Simulation summary

Within r²SCAN, Zr4NbV3W4 (space group P2/m) is found to have a mean distance from Nb to its 6 nearest neighbours of 2.707 Å and a mean distance from V to its 6 nearest neighbours of 2.661 Å.